{"compound": "RhSc2Lu4O12", "space_group": "#1", "method": "MACE-MPA-0 (machine-learned potential)", "lowest optical phonon at the zone centre (negative if imaginary) [cm⁻¹]": 83.26}
{"compound": "Bi2SSe2", "space_group": "C2/m", "method": "DFT-PBEsol", "hole mass (harmonic mean over directions) [m_e]": 0.404}
{"compound": "Ni3CoTaZr", "space_group": "#9", "method": "SevenNet-0 (machine-learned potential)", "formation energy [eV per atom]": -0.30}
{"compound": "HgCd3S4", "space_group": "#221", "method": "WC", "volume [Å³ per atom]": 19.9}
{"compound": "WTa2HfO10", "space_group": "#75", "system": "external pressure of 10 GPa", "method": "DFT-HSE06", "remark": "doubtful: two programs disagree under PBEsol", "extinction coefficient at 193 nm": 1.140}
{"compound": "AlAuAg", "space_group": "#38", "method": "DFT (LDA)", "remark": "doubtful: it includes the strain energy of another functional's geometry", "energy relative to the Fmm2 order [meV/atom]": 6.354}
{"compound": "C5H7N11O6", "space_group": "P-1", "system": "at 0.5 GPa", "method": "TM", "remark": "doubtful", "hole mass (harmonic mean over directions) [m_e]": 4.511}
{"compound": "Au3Pt4", "space_group": "#146", "method": "HSE12s", "calculated band gap [eV]": 0.00}
{"compound": "CrMn5", "space_group": "#65", "method": "SevenNet-0 (machine-learned potential)", "formation energy [eV per atom]": 0.01}
{"compound": "CuFeSr2O4", "space_group": "#12", "system": "external pressure of 4.5 GPa", "method": "AK13", "largest spin moment on one atom [μB]": 2.763}
{"compound": "Bi2VZr3Nb3", "space_group": "#189", "method": "DFT-HSE06", "density of states within about 0.2 eV of the Fermi level [states/eV per atom]": 0.689}
{"compound": "trizinc diantimonide", "space_group": "#167", "method": "DFT-PBEsol", "formation energy [eV per atom]": 0.07, "experiment": "Zn3Sb2 (phase not stated): formation enthalpy -30.5 kJ/mol (298 K)"}
{"compound": "In2AgAu2Ni", "space_group": "#160", "method": "DFT-PBEsol", "volume [Å³ per atom]": 20.0}
{"compound": "HfCsCl3", "space_group": "#194", "method": "MACE-MPA-0 (machine-learned potential)", "volume [Å³ per atom]": 28.7}
{"compound": "rutile tungsten dioxide", "method": "DFT (LDA)", "calculated band gap [eV]": 0.00}
{"compound": "In3Ga4P6As", "space_group": "Cm", "method": "PET-MAD-S 1.6 (machine-learned potential)", "shear modulus (Hill average) [GPa]": 39.75, "Young's modulus (Hill average) [GPa]": 100.1, "Poisson's ratio (Hill average)": 0.259, "Vickers hardness (empirical estimate) [GPa]": 6.003, "longitudinal speed of sound in a polycrystal [km/s]": 5.159, "transverse speed of sound in a polycrystal [km/s]": 2.944}